DFT results

Co₂Ti₂ZrSi₃ (space group Cmcm, no. 63) was studied in HSE12s, where its mean atomic volume equals 13.8 Å3/atom.

Within SCAN+rVV10, ZnCd₂MgTeS₃ (space group Cm, no. 8) is found to have a mean atomic volume of 25.0 Å3/atom.

NiRuHfSi₂ (space group I4̄m2, no. 119) was studied in DFT (PBEsol), where its mean atomic volume equals 14.1 Å3/atom.

Within MACE-MPA-0 (machine-learned potential), ZnCo₄ (space group I4/m, no. 87) is found to have a mean atomic volume of 11.5 Å3/atom.